Q: What does PET-OMat-S (machine-learned potential) give for monoclinic Sr3Mg2P4 [C2/m, monoclinic] ((100) in-plane biaxial strain of +1%)?
A: The ΔE vs. the undeformed cell is 1.627 meV/atom and the mean in-plane normal stress in the tension-positive convention is 1.032 GPa.

Q: What does MEAM (force field) give for B19 MoPt ((001) in-plane biaxial strain of -1.5%)?
A: The ΔE vs. the undeformed cell is 9.087 meV/atom and the mean in-plane normal stress in the tension-positive convention is -6.417 GPa.

Q: What does PET-OMat-S (machine-learned potential) give for orthorhombic AgCNS ((001) in-plane biaxial strain of +2%)?
A: The ΔE vs. the undeformed cell is 1.194 meV/atom and the mean in-plane normal stress in the tension-positive convention is 0.473 GPa.

Task: estimate the DFT-r2SCAN result for trigonal Al6N2P3As [P3m1, trigonal] (+2% (0001) biaxial strain, out-of-plane dimension fixed).
Answer: ΔE vs. the undeformed cell 9.631 meV/atom and mean in-plane normal stress in the tension-positive convention 4.372 GPa

Q: What does PET-OMAD-S (machine-learned potential) give for hexagonal BaPt3Cu2 [P6/mmm, hexagonal] (+2.4% axial strain in the [0001] direction)?
A: The ΔE vs. the undeformed cell is 5.358 meV/atom and the uniaxial stress (+ tensile, − compressive) is 4.033 GPa.

Task: estimate the EAM (force field) result for Mo6Co7 mu phase (+1.6% axial strain in the [0001] direction).
Answer: ΔE vs. the undeformed cell 2.128 meV/atom and uniaxial stress (+ tensile, − compressive) 3.092 GPa

Q: What does GFN1-xTB (tight binding) give for cubic BeTe [F-43m, cubic] (+1.2% axial strain in the [110] direction)?
A: The ΔE vs. the undeformed cell is 1.429 meV/atom and the uniaxial stress (+ tensile, − compressive) is 1.776 GPa.

Q: What does PBEsol+D3 give for tetragonal La2AsN [P4/mmm, tetragonal] (+2.4% strain along [110], no Poisson relaxation)?
A: The ΔE vs. the undeformed cell is 7.241 meV/atom and the uniaxial stress (+ tensile, − compressive) is 4.070 GPa.

Q: What does DFT-PBEsol give for CuAu-ordered Ga2PAs ((001) in-plane biaxial strain of +2%)?
A: The ΔE vs. the undeformed cell is 6.224 meV/atom and the mean in-plane normal stress in the tension-positive convention is 2.377 GPa.

Q: What does PET-OMat-S (machine-learned potential) give for Gd2BiO2 [I4/mmm] (+4.5% shear strain between [001] and [100])?
A: The ΔE vs. the undeformed cell is 3.220 meV/atom and the τ is 1.062 GPa.

Q: What does DFT-PBEsol give for trigonal GaAl3AsSb3 [P3m1, trigonal] ((10-10) in-plane biaxial strain of +2%)?
A: The ΔE vs. the undeformed cell is 7.438 meV/atom and the mean in-plane normal stress in the tension-positive convention is 2.151 GPa.

Task: estimate the rVV10 result for triclinic C4Br4S3 [P-1, triclinic] ((010) in-plane biaxial strain of +1.5%).
Answer: ΔE vs. the undeformed cell 0.608 meV/atom and mean in-plane normal stress in the tension-positive convention 0.265 GPa

Q: What does EAM (force field) give for L12 Fe3Pt [Pm-3m] (-0.5% biaxial strain in the (111) plane)?
A: The ΔE vs. the undeformed cell is 0.562 meV/atom and the mean in-plane normal stress in the tension-positive convention is -1.528 GPa.

Task: estimate the MS1 result for metacinnabar (HgS) ((001) in-plane biaxial strain of -0.75%).
Answer: ΔE vs. the undeformed cell 0.425 meV/atom and mean in-plane normal stress in the tension-positive convention -0.318 GPa

Q: What does DFT-PBEsol give for NaBeAs [P63/mmc] (-2% biaxial strain in the (10-10) plane)?
A: The ΔE vs. the undeformed cell is 5.974 meV/atom and the mean in-plane normal stress in the tension-positive convention is -2.402 GPa.

Task: estimate the DFT-r2SCAN result for X2-Sc2SiO5 ((001) in-plane biaxial strain of -0.75%).
Answer: ΔE vs. the undeformed cell 1.280 meV/atom and mean in-plane normal stress in the tension-positive convention -2.124 GPa